With TASK, we obtain for Ba2CaAl2P4 (C2/m) a conduction-band effective mass of 0.36 m₀.

Calculations on the (010) monoclinic Ag1 Ba2 Cu1 surface (P2₁/m) (film thickness 9.3 Å) with r²SCAN+rVV10 yield a workfunction of 2.6 eV.

With TASK, we obtain for a Cl_F center in tetragonal Cu1 F4 Sr1 (I4/mcm) (1 in every 16 substituted) a total magnetization of the cell of 4.001 Bohr magnetons and a largest on-site spin moment of 0.777 Bohr magnetons.

With MACE-MPA-0 (machine-learned potential), we obtain for Zn5SSe3Te (R3m) an average volume per atom of 24 Å3/atom.

With optB86b-vdW, we obtain for a V_Ca⁰ center in cubic Ca3 Ni4 Si4 (I4̄3m) (33-site supercell) a N(E) within ~0.4 eV of EF of 0.542 states/eV per atom.

Calculations on the (100) orthorhombic Ni2 Pt1 Ru3 surface (Pmma) (film thickness 3.7 Å) with PBEsol yield a workfunction of 5.2 eV.

Calculations on monoclinic Ge2 Mg1 O3 (C2/m) with PBEsol yield a formation enthalpy of -1.6 eV per atom.

With r²SCAN, we obtain for the (010) orthorhombic Ag3 Al2 Au8 surface (Cmmm) (film thickness 7.5 Å) a surface formation energy of 1.1 J/m^2.

Calculations on Ti6Al2P (P-62m) with optB86b-vdW yield a N(E) within ~0.4 eV of EF of 0.978 states/eV per atom.

With optB88-vdW, we obtain for a neutral Pd vacancy (site 2 of 3) in La2Pd4NiSb3 (P-4m2) (30-atom cell, from the pure elements) (remark: doubtful: it includes the strain energy of another functional's geometry) an E_f of 0.8 eV.

Calculations on monoclinic Pd1 Pt1 Si2 (P2₁/m) with r²SCAN yield a N(E) within ~0.4 eV of EF of 0.256 states/eV per atom.

Calculations on the (0001) rhombohedral Ga8 Ni6 Zn1 surface (R3̄) (film thickness 9.7 Å) with HSE06 yield a workfunction of 4.4 eV.

With PET-MAD-S 1.6 (machine-learned potential), we obtain for Rb2MgCl2Br2 (I4/mmm) a formation enthalpy of -2.2 eV per atom.

Calculations on an isolated sheet of Mo1 Nb1 S6 Ti1 with PBEsol yield a workfunction of 6.1 eV.

Calculations on a Nb_W⁰ center (next to 2 Nb and 6 Ta) in orthorhombic Nb1 Ta2 W3 (Cmmm) (36-site supercell) with HSE06 yield a N(E) within ~0.4 eV of EF of 0.655 states/eV per atom.

Calculations on trigonal S1 Sb2 Y3 (P3̄m1) with PBEsol (remark: without LO-TO splitting) yield a maximum zone-center phonon frequency (no LO-TO splitting) of 250 cm⁻¹.

With r²SCAN+D3(BJ)-ATM+SOC, we obtain for an Ag_Au center in hexagonal Au1 Hf2 N1 (P6₃/mmc) (1 in every 8 substituted) a N(E) within ~0.4 eV of EF of 0.405 states/eV per atom.

With PET-OMat-S (machine-learned potential), we obtain for an Al_Sn center in triclinic Ag2 Ba1 Se3 Sn1 Te1 (P1) (1 in every 4 substituted) an energy of substitution of -1.0 eV.

Calculations on the (110) surface of BaSr2CrF8 (P-1) (3.5 Å film) with r²SCAN yield an ionization potential (IP) of 5.1 eV.

Calculations on the (110) cubic In1 Pt2 Sc1 surface (Fm3̄m) (film thickness 4.6 Å) with HSE06 (remark: doubtful) yield a workfunction of 3.9 eV.

Calculations on tetragonal Fe1 Si2 Zr2 (P4/mbm) with r²SCAN yield an average volume per atom of 16 Å3/atom.

With PBEsol, we obtain for the (010) orthorhombic Ag2 Ge1 Te3 surface (Cmc2₁) (film thickness 11.4 Å) an ionization potential (IP) of 4.9 eV.

Calculations on Cu2SnGeO6 (Pmm2) with TM yield a theoretical energy band gap of 0.0 eV.

With PBEsol, we obtain for a K_Cs center in tetragonal As3 Cd2 Cs1 Mg2 (P4̄m2) (1 in every 4 substituted) a theoretical widest DOS gap near the Fermi level EF of 0.643 eV and a theoretical energy separation between the highest filled and lowest empty states of 0.643 eV.

With PBEsol+DMFT, we obtain for a Re_Mn center in cubic Hf1 Mn4 Sc1 (F4̄3m) (1 in every 16 substituted) a largest persistent d-electron local moment in the paramagnet of 0.836 Bohr magnetons and a max. instantaneous d moment of 2.188 Bohr magnetons.

With r²SCAN+SOC, we obtain for Sn substituting for Ga in PtPdAgGa (P4mm) (1 in 8) a N(E) within ~0.4 eV of EF of 0.268 states/eV per atom.

Calculations on the (110) surface of CaMgAuIn (C2/m) (12.4 Å film) with r²SCAN+SOC yield a workfunction of 3.9 eV.

Calculations on a Se_O center in cubic Ca1 Cu3 O12 Sn4 (Im3̄) (1 in every 24 substituted) with HISS yield a theoretical widest DOS gap near the Fermi level EF of 3.244 eV, a theoretical energy separation between the highest filled and lowest empty states of 3.244 eV, a total magnetization of the cell of 6 Bohr magnetons and a largest on-site spin moment of 0.797 Bohr magnetons.

With LDA, we obtain for the (100) orthorhombic Ir1 Y1 Zn1 surface (Cmcm) (film thickness 6.2 Å) a workfunction of 3.2 eV.

With MACE-MPA-0 (machine-learned potential), we obtain for Sc4ZrCu5 (P4/mmm) (remark: without LO-TO splitting) a maximum zone-center phonon frequency (no LO-TO splitting) of 162 cm⁻¹.

Calculations on a Bᵢ⁰ center in tetragonal Pd14 Sc1 Zn1 (P4/mmm) (32-site supercell) with optB88-vdW yield a N(E) within ~0.4 eV of EF of 0.952 states/eV per atom.

Calculations on the (010) monoclinic ordered Ga₀.₂Al₀.₈P₀.₈As₀.₂ surface (Cm) (film thickness 3.9 Å) with PBEsol yield an electron affinity (EA) of 3.8 eV.